compound; system; method; remark; ¹⁷O quadrupolar coupling constant C_Q [MHz]; electric-field-gradient (EFG) asymmetry η
amorphous InGaZnO₄; "O atom (bonded to 1 Ga and 2 Zn; 3.16 Å from the defect) at an O vacancy (charge 0; the missing O was bonded to 1 Ga and 3 Zn; nearest metals Ga at 1.5 Å, Zn at 1.5 Å, Zn at 2.6 Å, Zn at 2.7 Å and Ga at 3.6 Å)"; r²SCAN; "such values missed their lab check; a learned potential made the glass"; 4.93; 0.42